TiIrO4 (Pmn21), (100)-oriented surface, 9.2 Å thin film | r2SCAN meta-GGA | γ_surf: 2.05 J/m^2
chalcopyrite In0.5Ga0.5Sb, (110)-oriented surface, 6.7 Å thin film | MS-PBEl (remark: doubtful: it includes the strain energy of another functional's geometry) | γ_surf: 0.44 J/m^2
KHS (Pmc21), (110) surface, 4.1 Å film | DFT (PBEsol) | γ_surf: 0.06 J/m^2
ZrCoCu2 (I4/mmm), (100) surface, 3.6 Å film | r2SCAN meta-GGA (remark: doubtful: the cells may be in different spin or electronic states, so their differences needn't come from the stated change) | γ_surf: 1.95 J/m^2